First-principles data

When orthorhombic Ti3Ru3IrPt2Sn3 in Imm2 is calculated with r²SCAN+D3(BJ)-ATM (remark: doubtful: the average over energy may be far from the value at the Fermi level itself, and can even change the other way), the density of states within about 0.4 eV of the Fermi energy is 0.319 states/eV per atom.

When FePd4Au in Pmmm (spins 90° spiral) is calculated with HSE06, the max. atomic spin moment m_s is 3.763 μB and the energy referenced to the calculation started from parallel spins is 97.95 meV per Fe atom.